Calculated properties

r2SCAN ΔSCF on HSE06 geometries run on HfO2/SiO2 on strained Si0.75Ge0.25(001) lattice-matched in plane to Si, Si atom (bonded to 3 Si at 2.30 to 2.33 Å; 2.6 Å from the defect's centre; 4.6 Å into the Si0.75Ge0.25 from the Si0.75Ge0.25/SiO2 interface at the channel's upper face) at C on Si's site with added H (charge -1; 3.0 Å into the Si0.75Ge0.25 from the Si0.75Ge0.25/SiO2 interface at the channel's upper face) in a stack (remark: atoms' shifts narrowly missed their lab check; one small model of the interface; the alloy is an ordered stand-in; the frozen core made Si's shifts 12% too large in test molecules) finished: defect-induced shift in the Si 2p binding energy of the same atom = -1.56 eV